Compound  Space group  System  Method  Remark  Result
rhombohedral boron subphosphide (B₆P)  R3̄m  -  rev-vdW-DF2  not checked against measurements  E_form (from α-boron and black phosphorus) -0.30 eV/atom
single Mg atom on freestanding pristine monolayer 1T-HfSe₂  -  adsorbed state, 48-atom supercell of the sheet  HSE06+rVV10 on r2SCAN+rVV10 geometries  the spin state depends on the k-mesh  E_HOMO vs. vacuum level on the side with the atom -4.52 eV; bottom empty electronic level, measured from the vacuum level on the side where the atom sits -4.28 eV
tetragonal rutile tin dioxide  -  Ta(Sn)–V(Sn) complex, charge -3, atom: O with 2 Sn at 1.92 to 1.95 Å, 2.2 Å from the defect  HSE06 ΔSCF on r2SCAN geometries  such values missed their lab check  O 1s core-level binding energy shift from the defect-free crystal -2.63 eV
3-layer stack of BN in Ab Bc Ab stacking  -  planes listed from the bottom, A/B/C for anions, doped via symmetric top and back gates, Fermi-Dirac smearing of 300 K, atomic coordinates frozen  rev-vdW-DF2  not checked against measurements  carrier fraction in layer 1 (counted from the bottom) at 0.3×10¹³ cm⁻² hole doping 0.46; carrier fraction in layer 2 (counted from the bottom) at 0.3×10¹³ cm⁻² hole doping 0.07; carrier fraction in layer 3 (counted from the bottom) at 0.3×10¹³ cm⁻² hole doping 0.46
TiCpCl adsorbed on Si-terminated C49-TiSi2(021) (axes a < c < b)  -  -  RPBE//rev-vdW-DF2  the same calculation in rev-vdW-DF2 missed its lab check; the surface itself rearranges  formation energy (reference phases: Ti(s), CH₄(g), HCl(g), H₂(g)) 3.60 eV
amorphous InGaO_x (In/Ga = 1/5)  -  Ga atom (neighbours O at 1.84, 1.88, 1.92 and 1.92 Å; nearest metal Ga at 2.99 Å; 1.81 Å from the defect) at an O vacancy (charge +1; the missing O was bonded to 3 Ga; nearest metals Ga at 1.8 Å, Ga at 1.8 Å, Ga at 2.1 Å, Ga at 3.6 Å and Ga at 3.7 Å)  HSE06 on r2SCAN geometries  not checked against measurements; a learned potential made the glass; this method's Ga and In couplings were 30 to 70% too small in two measured radicals; the isotropic part lacks core polarization; this form is never the stable one in HSE06  ⁶⁹Ga isotropic hyperfine coupling constant 145 MHz; smallest-magnitude principal value of the ⁶⁹Ga hyperfine tensor 136 MHz; principal ⁶⁹Ga hyperfine coupling constant of intermediate magnitude 138 MHz; principal value of A(⁶⁹Ga) with the largest magnitude 163 MHz
the gas-phase reaction Nb(NMe2)5 + HF → NbF(NMe2)4 + HNMe2  -  -  ωB97M(2)//PBE0-D3(BJ)  not checked against measurements  ΔH_298K for the reaction -105.6 kJ mol⁻¹
a shorted capacitor of tetragonal (P4mm) PbTiO3 (001) between TiN(001) electrodes  -  17 cation planes thick, ending in TiO2, rock-salt TiN strained to fit the film, abrupt single-domain model  r2SCAN+rVV10  not checked against measurements  average out-of-plane polar cation–anion displacement in the bulk 0.41 Å
SiCl₂CH₃ dissociation into CH₃ and SiCl₂ on the Si-terminated (011) surface of MnP-type RhSi (lattice axes b < a < c)  -  -  optB88-vdW//rev-vdW-DF2  the same calculation in rev-vdW-DF2 missed its lab check  energy barrier for the surface reaction from the adsorbed initial state 0.92 eV
CH3CNCH3 adsorbed on Ru/Si-terminated CsCl-type RuSi(110)  -  -  r2SCAN+rVV10//rev-vdW-DF2  the same calculation in rev-vdW-DF2 missed its lab check  formation energy relative to CH₄(g), NH₃(g) and H₂(g) 2.97 eV
gas-phase ion-pair formation e⁻ + C2H3F → CHF=CH⁺ (rearranged) + H⁻ + e⁻  -  parent molecule: fluoroethylene  B2GP-PLYP-D3(BJ)//ωB97X-D3(BJ)  not checked against measurements  thermochemical onset at 0 K 12.99 eV
reaction SiN(C(CH3)(NCH3))(CH3)* → Me-amd* + Si* on Ni/Si-terminated NiSi(111)  -  Me-amd: N,N'-dimethylacetamidinate  harmonic transition-state theory on rev-vdW-DF2  this method missed its lab check on barriers; the surface itself rearranges  base-10 logarithm of the forward reaction rate constant in s⁻¹ at 200 °C 5.7; base-10 logarithm of the forward reaction rate constant in s⁻¹ at 300 °C 6.9; base-10 logarithm of the forward reaction rate constant in s⁻¹ at 400 °C 7.8; base-10 logarithm of the per-site reverse rate constant in s⁻¹ at 300 °C and unit coverages 4.5
an isolated pair of neutral I and Xe atoms  -  lowest electronic state found, relative to the separate atoms  scalar-relativistic CCSD(T)  not checked against measurements  interatomic potential energy U(r) at r = 1.4 Å 83.40 eV; interatomic potential energy U(r) at r = 1.5 Å 59.86 eV; interatomic potential energy U(r) at r = 1.6 Å 43.08 eV; interatomic potential energy U(r) at r = 1.8 Å 22.84 eV; interatomic potential energy U(r) at r = 2 Å 12.20 eV; interatomic potential energy U(r) at r = 2.2 Å 6.353 eV
monoclinic BiRe₂O₆  C2/c  relaxed using the r2SCAN functional, b the shortest axis and a the longest  PBEsol + Boltzmann transport with a constant mean free path  the same calculation in r2SCAN missed its lab check; so anisotropic that a polycrystal's value can lie far from the mean  Hall carrier concentration nH at 295 K (from the magnitude of the mean RH) 0.957 ×10²² cm⁻³; Hall mobility μH at 295 K per nanometer of mean free path 2.20 cm² V⁻¹ s⁻¹
pristine surface of amorphous InGaZnO₄  -  F atom (bonded to B; one of 2 alike) of intact adsorbed BF3, adsorbed at an areal density of 0.86/nm²  r2SCAN+rVV10  one small patch, and a learned potential made the glass  interatomic distance between bonded F and B atoms 1.34 Å; height relative to the topmost heavy atom of the surface before adsorption 1.7 Å
[Ga(C₃H₄N₂)(H₂O)₅]³⁺(aq)  -  octahedral, singlet, ligand bound by 1 ring N, protonated at ring N; ligand, in any protonation state: imidazole  ωB97M-V/SMD//B3LYP-D4 with no outer waters  -  orbital energy of the HOMO -9.725 eV; LUMO eigenvalue (state may have diffuse character) 0.160 eV; solvation energy from a continuum solvent model -1809.1 kJ mol⁻¹; dipole moment (origin at the center of mass) 10.08 D
β-Si₃N₄(0001) slab carrying 6.0 OH and 6.0 NH surface groups per nm²  -  reaction C4H12NSi* + H2O → C4H13NOSi + H* at a full inhibitor layer of bis(dimethylamino)dimethylsilane (bound by SiMe2(NMe2)2 + H* → SiC4H12N* + C2H7N; 2.0 per nm²), slab cell with a surface area of 1.50 nm²  r2SCAN+rVV10  the slab has a lower form  lower limit on the imaginary-mode wavenumber at the TS 356 cm^-1; ZPE contribution to the energy of the transition state measured from the separated reactants 0.05 eV
Cu(111) (clean surface)  -  P atom (bonded to 3 Cl, and to Cu of the surface) of intact adsorbed PCl3, adsorbed at an areal density of 1.14/nm²  PBEsol ΔSCF on r2SCAN+rVV10 geometries  its lab check passed, but had no case like this; at best metastable, as a reacted form is lower  P 2p3/2 core-level binding energy (CLBE, Fermi-level reference, aligned to one measured peak) 132.24 eV
free pair of neutral phosphorus and thallium atoms  -  most stable electronic state found, E = 0 for the dissociated atoms  scalar-relativistic ωB97M-V  not checked against measurements  interatomic potential energy U(r) at r = 0.6 Å 993.1 eV; interatomic potential energy U(r) at r = 0.7 Å 597.9 eV; interatomic potential energy U(r) at r = 0.8 Å 364.4 eV; interatomic potential energy U(r) at r = 0.9 Å 223.7 eV
tetragonal P42/nmc Hf₀.₅Zr₀.₅O₂ with Mg substituting 3.12% of the cation sites and charge-compensating vacancies on 1.56% of the O sites  -  -2% biaxial strain relative to the polar phase's (001) plane, lowest-energy orientation for this phase, one Zr₁₆Hf₁₅MgO₆₃ SQS cell  r2SCAN  not checked against measurements; the tetragonal cell has distorted in this method  shortest edge length of the pseudo-cubic unit cell 4.948 Å; intermediate edge length of the pseudocubic cell 5.153 Å; maximum pseudocubic lattice parameter 5.229 Å
a-Al₂O₃ with OH coverage of 7.2 nm⁻²  -  C atom (in a molecule with no bond to the surface; bonded to H, N and C; one of 2 alike) of intact adsorbed pyrrole, adsorbed at an areal density of 0.90/nm²  HSE06 ΔSCF on r2SCAN+rVV10 geometries  not checked against measurements; one small patch, and a learned potential made the glass; the surface is metastable, as it has a lower form; a bond of the surface opens  core-level C 1s binding-energy shift (relative to C bonded to H, N and C in gaseous pyrrole) -1.02 eV
rhombohedral dibarium nitride (Ba₂N)  R3̄m  r2SCAN-optimized geometry  HSE06 + Boltzmann transport with a constant mean free path  the same calculation in r2SCAN missed its lab check; without dispersion, so weakly bound layers or chains may lie too far apart; so anisotropic that a polycrystal's value can lie far from the mean; numerically unsure, as it hardly conducts in one direction  ordinary RH at 295 K (H ∥ a, low-field limit, negative if electron-like) -4.83 ×10⁻¹⁰ m³/C; initial slope dρ_H/dB of the ordinary Hall resistivity at 295 K for B ∥ c (negative if electron-like) -6.39 ×10⁻¹⁰ m³/C; orientationally averaged weak-field ordinary Hall coefficient at 295 K -5.35 ×10⁻¹⁰ m³/C
SiMe3F adsorbed on bare anatase TiO2(101)  -  coverage 0.86 per nm², intact  r2SCAN+rVV10  not checked against measurements; at best metastable, as a reacted form is lower in r2SCAN+rVV10  adsorption energy (negative if bound) -0.92 eV
cubic (B1) Al₀.₇₅Sc₀.₂₅N with 2.08% cation-site Zn and 2.08% anion-site O substitution  -  fully relaxed Al₃₅Sc₁₂ZnN₄₇O supercell, one special quasi-random structure  HSE06 on r2SCAN+rVV10 geometries  the same calculation in r2SCAN+rVV10 missed its lab check  relative energy with respect to the wurtzite phase 170.4 meV per formula unit
reaction cyclo[CCCHCHCH]* → CCHCHCHC* on Al-terminated γ-TiAl(110)  -  -  harmonic transition-state theory on optB88-vdW//rev-vdW-DF2  the same calculation in rev-vdW-DF2 missed its lab check on barriers  base-10 logarithm of the forward reaction rate constant in s⁻¹ at 200 °C 11.0; base-10 logarithm of the forward reaction rate constant in s⁻¹ at 300 °C 11.3; base-10 logarithm of the forward reaction rate constant in s⁻¹ at 400 °C 11.6; log10 of the reverse rate constant in s⁻¹ at 300 °C 6.2
SiBr adsorbed on Mo(110) precovered with 14.3 Si per nm²  -  1.12 nm² cell  RPBE//rev-vdW-DF2  the same calculation in rev-vdW-DF2 missed its lab check on clean surfaces  formation energy relative to SiH₄(g), HBr(g) and H₂(g) -0.83 eV; change in adsorption energy relative to the clean surface (positive = weaker binding) 1.26 eV
antipolar Pbca phase of ZrO₂ with Gd substituted on 6.25% of the cation sites and 1.56% of the O sites vacant for charge compensation  -  +3% biaxial strain relative to the polar phase's (111) plane, lowest-energy orientation for this phase, one Zr₃₀Gd₂O₆₃ SQS cell  r2SCAN  not checked against measurements  ΔE relative to the m-phase film 33.1 meV per formula unit
sinoite (disilicon dinitride oxide)  -  V(O) defect, charge -2, atom: Si with 3 N at 1.77 to 2.10 Å and 2 Si at 2.37 to 2.41 Å, 1.2 Å from the defect  r2SCAN ΔSCF  such values missed their lab check; the frozen core may make Si's shifts 10 to 20% too large  Si 2p core-level binding energy shift from the defect-free crystal -3.35 eV; initial-state Si 2p binding-energy shift with respect to the pristine crystal -2.44 eV; core-hole screening component of the silicon 2p XPS chemical shift vs. the defect-free crystal -0.91 eV
bare Cu(111) versus amorphous Al2O3 with 7.2 OH per nm²  -  initial uptake of isopropoxodimethylaluminium after the inhibitor acetic acid (100 Pa; a layer with a one-molecule gap in each cell wherever it stays), precursor at 10 Pa  transition-state theory on r2SCAN+rVV10 (no better than guessing on published processes)  this method missed its lab check on sticking probabilities; first steps on ideal surfaces, not a film's selectivity; one patch of a glass that a learned potential made; the limits are for a further step that takes 1 s or no time; the slab has a lower form; this approach missed its lab check on selectivity; uptake on Al2O3 may be too low; uptake on Cu(111) may be too low  lower limit of log10 of the uptake-rate ratio Cu(111)/Al₂O₃ at 150 °C 0.0; upper limit of the log10 uptake-rate ratio Cu(111)/Al₂O₃ at 150 °C 7.1
anatase polymorph of TiO₂ doped substitutionally with 1 Y (for Ti) and interstitially with 1 H per 8 formula units  -  space group P1, fully optimized lattice, most stable atomic arrangement found  r2SCAN+rVV10  not checked against measurements  effective number of neighbours coordinating yttrium 5.8; largest Y displacement magnitude u_max from ideal positions 0.06 Å; largest O displacement magnitude u_max from ideal positions 0.79 Å; ⟨H–X⟩ bond length 0.972 Å; shortest nearest-neighbour bond length at H sites 0.972 Å; effective number of neighbours coordinating hydrogen 1
hydroxylated m-HfO₂(1̄11) with terminal and bridging OH coverages of 2.3 and 2.3 nm⁻²  -  N atom (in C8H25N4Sn; bonded to 2 C and Sn) of reacted Sn(NMe2)4 (turned into C8H25N4Sn (with H from the slab, on Hf and O)), adsorbed at an areal density of 0.76/nm²  HSE06 ΔSCF on r2SCAN+rVV10 geometries  its lab check passed, but had no case like this; other products may be lower  binding energy Eb of the nitrogen 1s level with respect to the vacuum level of the surface without adsorbates (calibrated to one measured line) 403.23 eV
amorphous Ga₂O₃  -  Ga atom (bonded to 4 O; to 5 O without the defect; 2.31 Å from the defect) at an O vacancy holding one H (charge +1; as H on metal; the missing O was bonded to 4 Ga; nearest metals Ga at 1.8 Å, Ga at 2.1 Å, Ga at 2.2 Å, Ga at 2.3 Å and Ga at 3.4 Å)  r2SCAN  not checked against measurements; a learned potential made the glass; without the cell's charged background, about 0.2 eV higher per unit of positive charge; with the core hole its sign may differ  initial-state chemical shift of the Ga 1s binding energy from its mean in the defect-free film 0.50 eV; change in the atom's initial-state Ga 1s binding energy on introducing the defect 0.42 eV